Simulation summary

compound	space group	system	theory	remark	result
rhombohedral SbInSe2Te	R3m	-	PBE+D3(BJ)	-	enthalpy of formation -0.29 eV/atom
cubic CaPb2TeO6	Fm-3m	-	PBE	-	enthalpy of formation -1.53 eV/atom
monoclinic GaAl3B2As6	Cm	-1.5% isotropic strain within the (001) plane	revPBE	-	m_e* 0.22 m₀
Zn2SSe	P3m1	at 1.5 GPa	PET-OMat-S (machine-learned potential)	-	volume per atom 21.4 Å³/atom
monoclinic Al2NP	Cm	using the Ga2NP cell parameters	PBEsol+D3	doubtful: the gap is so narrow that the bands may be crossed or inverted	calculated lowest direct bandgap 0.328 eV
ScCl3	R-3	+1.5% biaxial strain in the (0001) plane	r2SCAN+rVV10	doubtful	m_e* 4.57 m₀
orthorhombic titanium tantalum germanide TiTaGe2	Pmm2	-1% isotropic strain within the (100) plane	PBEsol	-	lattice parameter a 2.998 Å; cell length b 4.173 Å; length of lattice vector c 5.107 Å; volumetric mass density 9.721 g cm⁻³; mean nearest-neighbour (NN) spacing 2.691 Å; shortest Ge–neighbor distance in the first coordination shell 2.681 Å
LiGaBr4	Cmmm	on the lattice of LiAlBr4	LDA (VWN)	-	directionally averaged hole effective mass (harmonic mean) 1.010 m₀
tetragonal TeMoO6	P4/mbm	-	LDA	doubtful: it includes the strain energy of another functional's geometry	enthalpy of formation -1.70 eV/atom
gadolinium lanthanum bromide GdLaBr6	-	nanosheet, using the GdYBr6 cell parameters	r2SCAN	-	magnetic moment 0.88 μB per atom
tetragonal strontium niobium lead oxide Sr2NbPbO6	P4/mmm	-	LDA	-	enthalpy of formation -2.61 eV/atom
orthorhombic TiSi3O8	Fmm2	using the GeSi3O8 cell parameters	PBE	doubtful	directionally averaged hole effective mass (harmonic mean) 1.550 m₀